Simulation summary

Crystal, Symmetry, Case, Functional, Result
ordered Sn0.25Ge0.75Se0.75Te0.25, "Pm, #6", (001) plane strained biaxially by -0.8%, rVV10, lowest ω_opt(Γ) (< 0 if imaginary) 26.26 cm-1
Heusler FeCo2Ge, "Fm-3m, #225", uniaxial [110] strain of +2.4%, SevenNet-0 (machine-learned potential), lowest ω_opt(Γ) (< 0 if imaginary) 89.45 cm-1
BaAg2SnS4, "I222, #23", uniaxial [010] strain of -3.6%, HSE06, lowest ω_opt(Γ) (< 0 if imaginary) 25.99 cm-1
Ac2YTl3Te6, "C2/m, #12", (010) plane strained biaxially by +2%, PBEsol, lowest ω_opt(Γ) (< 0 if imaginary) 23.86 cm-1
ScTiP2, "R-3m, #166", at a pressure of 5 GPa, r2SCAN, lowest ω_opt(Γ) (< 0 if imaginary) 213.1 cm-1
Pt3Rh, Pm-3m, -, HSE12s+SOC, lowest ω_opt(Γ) (< 0 if imaginary) 131.1 cm-1
FeCo4Al3, P4/mmm, on the lattice of FeCo4Ga3, r2SCAN, lowest ω_opt(Γ) (< 0 if imaginary) 124.5 cm-1
KZnP, "P6_3/mmc, #194", -, PBEsol, lowest ω_opt(Γ) (< 0 if imaginary) 57.58 cm-1; c-axis κ_lat at 300 K 2.327 W m⁻¹ K⁻¹
Sr2ZnAs2, "P3m1, #156", -, PBEsol, lowest ω_opt(Γ) (< 0 if imaginary) 53.26 cm-1
ordered BaZr0.5Ti0.5O3, "Fm-3m, #225", uniaxial [111] strain of +0.75%, r2SCAN, "lowest ω_opt(Γ) (< 0 if imaginary) 107.3 cm-1; relative permittivity ε_r (electronic contribution, averaged over directions) 5.130; n_∞ (orientational average) 2.265; birefringence Δn (n_e − n_o) 0.006"
Hf3Se, "Cmcm, #63", at the lattice parameters of Ti3Se, r2SCAN, lowest ω_opt(Γ) (< 0 if imaginary) 94.16 cm-1
PbGe5Si2, "P3m1, #156", -, PET-OMat-S (machine-learned potential), lowest ω_opt(Γ) (< 0 if imaginary) 30.72 cm-1